Cu at the Mo Σ3 (111) symmetric tilt GB with [1-10] tilt axis (bcc), one solute atom per 0.69 nm² / DFT (r2SCAN) (remark: not checked against measurements) / surface segregation energy from a substitutional site in bulk Mo, solute left at its as-cleaved site (negative if bound) -1.23 eV